Simulation summary

crystal	symmetry	system	method	remark	result
L12 Au<sub>3</sub>Cu	-	Mo substituting for Au, 1 in every 24 substituted	r2SCAN	-	spin polarization near the Fermi level -4.92 %
rhombohedral LaNiO<sub>3</sub>	-	-	HSE06	-	spin polarization near the Fermi level 100 %; largest on-site spin moment 1.212 μB
RhCo5Ni2	Pmmn	(100) surface, 4.0 Å film	r2SCAN	doubtful	spin polarization near the Fermi level -66.58 %
Co3Si	P63/mmc	Be substituting for Si, 1 in 6	r2SCAN+rVV10	-	spin polarization near the Fermi level -62.32 %; largest on-site spin moment 1.668 μB
HfPtNi<sub>4</sub>	F-43m	Co substituting for Pt, 1 in every 4 substituted	r2SCAN	-	spin polarization near the Fermi level -35.37 %; net spin magnetization integrated over the cell 6.431 μB; largest on-site spin moment 1.892 μB
CrIrAl2	Fm-3m	(110) surface, 6.4 Å film	r2SCAN	doubtful	spin polarization near the Fermi level 0.29 %
Sr<sub>4</sub>Mg<sub>3</sub>Ag	-	(110) film, film thickness ~11 Å, plane indexed on the ordered lattice, Eu replacing the outermost Sr atoms	PBEsol	-	spin polarization near the Fermi level 9.15 %; largest on-site spin moment 7.010 μB
Co<sub>7</sub>Cu	Imm2	(100) facet, slab thickness = 3.7 Å	PBEsol	doubtful	spin polarization near the Fermi level -70.61 %
C14 TaCo2	P63/mmc	Ga substituting for Co (site 2 of 2), 12.5% Ga	PBEsol	doubtful: the cells may be in different spin or electronic states, so their differences needn't come from the stated change	spin polarization near the Fermi level -5.42 %
Mn<sub>2</sub>ZrGe<sub>2</sub>	I4/mmm	(100) facet, slab thickness = 5.6 Å	LDA	-	spin polarization near the Fermi level -8.01 %; largest on-site spin moment 3.979 μB
CaCuP2	-	(100) film, about 10 Å thick (on the ordered crystal's own axes), with Y for the outermost Ca	r2SCAN	-	spin polarization near the Fermi level 13.87 %; largest on-site spin moment 0.068 μB
Ti<sub>4</sub>Pt<sub>3</sub>	R-3	Mn substituting for Ti (site 2 of 3), 1 in every 16 substituted	HSE06	-	spin polarization near the Fermi level -0.21 %; net spin magnetization integrated over the cell 1.557 μB; largest on-site spin moment 4.215 μB
CoAu<sub>2</sub>In<sub>2</sub>	P3m1	Ga substituting for Au (11-fold site), 1 in every 12 substituted	HSEsol	doubtful	spin polarization near the Fermi level -22.59 %; net spin magnetization integrated over the cell 11.05 μB
Co<sub>3</sub>Ni<sub>4</sub>Al<sub>7</sub>	Pm	neutral Co antisite on the Ni site (site 1 of 4), 28 atoms/cell	r2SCAN	-	spin polarization near the Fermi level 11.26 %; net spin magnetization integrated over the cell 6.046 μB; largest on-site spin moment 0.998 μB
TaMnPt<sub>2</sub>	I4/mmm	(100) facet, slab thickness = 3.9 Å	r2SCAN	-	spin polarization near the Fermi level -13.43 %; largest on-site spin moment 4.262 μB
Co<sub>3</sub>Ni<sub>5</sub>Cu<sub>2</sub>	P3m1	Pt substituting for Ni (site 2 of 5), 20% Pt substitution	HSE06	doubtful: the cells may be in different spin or electronic states, so their differences needn't come from the stated change	spin polarization near the Fermi level -37.01 %; net spin magnetization integrated over the cell 10.2 μB
Ti5Fe4Rh	P4/mmm	(110) surface, 6.2 Å film	PBEsol	doubtful	spin polarization near the Fermi level -27.74 %
NbVCo<sub>2</sub>	P4/mmm	Zn substituting for Co, 1 in every 16 substituted	PBEsol	doubtful: the cells may be in different spin or electronic states, so their differences needn't come from the stated change	spin polarization near the Fermi level 6.82 %; net spin magnetization integrated over the cell 3.15 μB; largest on-site spin moment 0.773 μB
FePtPdNi<sub>5</sub>	Amm2	Zn substituting for Pt, 1 in every 4 substituted	optPBE-vdW	doubtful: the average over energy may be far from the value at the Fermi level itself, and can even change the other way	spin polarization near the Fermi level -45.57 %
CoPt2Cu	R3m	(11-20) surface, 8.0 Å film	PBEsol	doubtful	spin polarization near the Fermi level -39.56 %
HfZr2TiN4	P-6m2	Cr substituting for Ti, 1 in 4	r2SCAN	-	spin polarization near the Fermi level 11.31 %; net spin magnetization integrated over the cell 3.098 μB; largest on-site spin moment 2.326 μB
Y<sub>2</sub>CoAg	P4/mmm	(110) facet, slab thickness = 7.1 Å	r2SCAN	-	spin polarization near the Fermi level -19.24 %; largest on-site spin moment 1.413 μB
Co3ZnGa2	P4/mmm	Al substituting for Co (next to 8 Ga), 1 in 12	PBEsol	-	spin polarization near the Fermi level 0.92 %; net spin magnetization integrated over the cell 0.573 μB; largest on-site spin moment 0.354 μB
Co<sub>2</sub>Cu<sub>3</sub>Al<sub>2</sub>	R3m	(11-20) facet, slab thickness = 6.5 Å	PBEsol	doubtful	spin polarization near the Fermi level -46.96 %